Calculated properties

Task: estimate the PBEsol at r2SCAN's lattice result for the complex formed by a Mg-on-Si substitution and interstitial F (Mg$_{\mathrm{Si}}$–F$_{\mathrm{i}}$) in 4H-SiC (polytype 4H, total charge Q = 0, local symmetry Cs).
Answer: bond length F-C (at the defect) 1.443 Å and bond length Mg-F (at the defect) 1.788 Å

Task: estimate the r2SCAN+rVV10 result for an F atom (bonded to C; one of 7 alike) of intact adsorbed octafluorocyclobutane on hydroxylated m-ZrO$_2$($\bar{1}$11) slab with 4.5 bridge-bonded OH per nm² of surface (θ = 0.75 nm⁻²).
Answer: bond length F-C 1.34 Å and height above the adsorbate-free surface's top heavy atom 3.8 Å